DFT results

RPBE//r2SCAN+rVV10 gives the reaction Zr(OiPr)* + F* + iPrOH(g) → Zr(OiPr)2* + HF(g) at a top Zr atom (originally bonded to 6 F; already out on the surface, 6.4 Å from its lattice site) on fluorinated monoclinic ZrO<sub>2</sub>(-111) surface at a F coverage of 18.0 nm⁻² (on a reconstructed surface, cell area 1.33 nm²) (remark: not checked against measurements; includes a rearrangement of the surface; the last uptake includes an O atom's return to its site; the surface has many rebuilt forms, and lower ones may exist; the surface is metastable, as it has a lower form) a ΔE<sub>uptake</sub> of the ligand of -0.39 eV.
ωB97M-V//r2SCAN+rVV10 predicts that the reaction GaBr* + F* + SiBr4(g) → GaBr2* + SiFBr3(g) at a top Ga atom (originally bonded to 6 F) on GaF3(01-12) at its sixfold site (2.01 nm² cell) (remark: not checked against measurements; a state may be metastable) has a ΔE<sub>uptake</sub> of the ligand of -0.51 eV.